{"compound": "V4Ni3", "space_group": "P6/mmm", "method": "r²SCAN", "density [g/cm³]": 7.566, "mean distance to the nearest neighbour [Å]": 2.341, "lattice constant a [Å]": 4.635, "lattice constant c [Å]": 4.480, "mean distance from the V site to its first shell of neighbours [Å]": 2.700}
{"compound": "Ga4SbAs3", "space_group": "Cmc21", "method": "HSE06", "density [g/cm³]": 5.341, "mean distance to the nearest neighbour [Å]": 2.483, "lattice constant a [Å]": 8.172, "lattice constant b [Å]": 14.15, "lattice constant c [Å]": 6.725}